DFT results

At the r²SCAN+rVV10 level, the reaction B-O + NH3 → B-NH2 + H-O of one molecule with one B-O bond in borophosphosilicate glass with three B and two P to 14 Si (modelled as Si28B6P4O75) (at one 1.37 Å bond picked for a low transition state, with the attacked B bonded to 3 O, and the leaving O to 1 B and 1 Si at an angle of 144° to the bond, before the molecule comes) (remark: the glass is a bond-switching model) shows a Bader charge on the attacked B atom of 2.44 e and a leaving O Bader charge of -1.63 e.
According to r²SCAN+rVV10, the reaction B-N + HF → B-F + H-N of one molecule with one B-N bond in amorphous SiBCN containing 8 atomic percent hydrogen (modeled as Si28B24N54C8H10) (at one 1.46 Å bond picked as typical, with the attacked B bonded to 3 N, and the leaving N to 1 B and 2 Si at angles of 81° and 83° to the bond, with the molecule beside it, before it reacts) (remark: the glass is a bond-switching model) has a Bader charge on the attacked B atom of 2.22 e, a leaving N Bader charge of -2.28 e, a net atomic charge of the molecule's F from Bader analysis of -0.80 e and a QTAIM charge of the transferred H atom of 0.71 e.